Computed values

Crystal	Space group	Theory	E_form [eV/atom]
La3Y2Al3O12	Ia-3d	r2SCAN meta-GGA	-3.63